gaseous MeCp (name: methylcyclopentadienyl radical) was studied in ωB97M-V//ωB97X-D3(BJ) (remark: spin-contaminated), where its H 1s character of the vertically ionized orbital equals 5 %.